Computed values

4H-SiC (P63mc), Sb on Si's site next to a vacancy of Si, in the lowest form on its migration path; r2SCAN meta-GGA (remark: a rival form or path lies close; the supercell may bias an open shell's anisotropy; not checked against measurements); P_min (q = +1, EF at VBM), lowest principal value of the elastic dipole tensor Pij (P > 0 for expansion) -17.4 eV; elastic dipole tensor, middle principal component, q = +1, EF at VBM, positive if the defect expands the lattice 0.0 eV; largest eigenvalue of the defect force-dipole tensor at charge +1, with the Fermi level at the valence band edge (positive when the defect expands the lattice) 12.6 eV